Simulation summary

Calculations on Ni3CuSi6 (R-3m) with r²SCAN yield a Ni 3d electron count per atom (filled states) of 8.9, an occupied Ni 3d band center relative to the Fermi level of -3.62 eV, a Cu 3d electron count per atom (filled states) of 9.7, an occupied Cu 3d band center relative to the Fermi level of -3.61 eV, a Si 3p electron count per atom (filled states) of 2.9 and an occupied Si 3p band center relative to the Fermi level of -4.80 eV.
With r²SCAN+rVV10, we obtain for PbIn6Cl8 (R-3) a Cl 3p electron count per atom (filled states) of 5.4 and a normalized first moment of the occupied Cl 3p projected density of states about the VBM of -2.81 eV.
Calculations on Ca3TcO6 (R-3) with r²SCAN yield a Tc 4d electron count per atom (filled states) of 4.3, a normalized first moment of the occupied Tc 4d projected density of states about the VBM of -5.55 eV, an O 2p electron count per atom (filled states) of 5.1 and a normalized first moment of the occupied O 2p projected density of states about the VBM of -3.38 eV.
With r²SCAN+rVV10, we obtain for BaInAs (Pnma) a Ba 5p electron count per atom (filled states) of 6.0, an occupied Ba 5p band center relative to the Fermi level of -14.16 eV, an In 5s electron count per atom (filled states) of 1.2, an occupied In 5s band center relative to the Fermi level of -6.33 eV, an In 5p electron count per atom (filled states) of 2.1 and an As 4s electron count per atom (filled states) of 1.7.
Calculations on CaGeIr (No. 62) with r²SCAN yield an Ir 5d electron count per atom (filled states) of 8.3, an occupied Ir 5d band center relative to the Fermi level of -2.60 eV, a Ge 4s electron count per atom (filled states) of 1.5, an occupied Ge 4s band center relative to the Fermi level of -9.15 eV, a Ge 4p electron count per atom (filled states) of 3.2 and an occupied Ge 4p band center relative to the Fermi level of -3.42 eV.
Calculations on CaSO₄·2H₂O gypsum with r²SCAN+rVV10 yield a H 1s electron count per atom (filled states) of 0.3, a normalized first moment of the occupied H 1s projected density of states about the VBM of -6.85 eV, a S 3p electron count per atom (filled states) of 1.2, a normalized first moment of the occupied S 3p projected density of states about the VBM of -5.77 eV, an O 2p electron count per atom (filled states) of 5.0 and a normalized first moment of the occupied O 2p projected density of states about the VBM of -2.78 eV.
With r²SCAN+rVV10, we obtain for BaTb₂Te₄ (No. 62) a Ba 5p electron count per atom (filled states) of 6.0, a normalized first moment of the occupied Ba 5p projected density of states about the VBM of -13.33 eV, a Tb 5d electron count per atom (filled states) of 1.9, a Te 5s electron count per atom (filled states) of 1.7, a normalized first moment of the occupied Te 5s projected density of states about the VBM of -10.38 eV and a Te 5p electron count per atom (filled states) of 4.8.
With r²SCAN+U, we obtain for Li₄NiO₆Pt (No. 5) a Ni 3d electron count per atom (filled states) of 8.0, a normalized first moment of the occupied Ni 3d projected density of states about the VBM of -4.12 eV, a Pt 5d electron count per atom (filled states) of 7.6, a normalized first moment of the occupied Pt 5d projected density of states about the VBM of -3.83 eV, an O 2p electron count per atom (filled states) of 5.0 and a normalized first moment of the occupied O 2p projected density of states about the VBM of -3.33 eV.
With r²SCAN, we obtain for K2AgP4O12 (Cc) an O 2p electron count per atom (filled states) of 5.0 and a normalized first moment of the occupied O 2p projected density of states about the VBM of -3.45 eV.
With r²SCAN+rVV10, we obtain for Rb3KBr4 (Cmmm) a Rb 4p electron count per atom (filled states) of 6.0, a normalized first moment of the occupied Rb 4p projected density of states about the VBM of -8.68 eV, a K 3p electron count per atom (filled states) of 6.0, a normalized first moment of the occupied K 3p projected density of states about the VBM of -11.50 eV, a Br 4p electron count per atom (filled states) of 5.8 and a normalized first moment of the occupied Br 4p projected density of states about the VBM of -0.41 eV.
With r²SCAN+rVV10, we obtain for C₁₁H₁₅Cl₂NO₂ (No. 4) a N 2p electron count per atom (filled states) of 3.9, a normalized first moment of the occupied N 2p projected density of states about the VBM of -7.10 eV, a Cl 3p electron count per atom (filled states) of 5.4 and a normalized first moment of the occupied Cl 3p projected density of states about the VBM of -1.49 eV.
With r²SCAN, we obtain for Mg₂₃RhY₆ (No. 225) an Y 4d electron count per atom (filled states) of 2.4, an occupied Y 4d band center relative to the Fermi level of -1.41 eV, a Rh 4d electron count per atom (filled states) of 8.4 and an occupied Rh 4d band center relative to the Fermi level of -2.91 eV.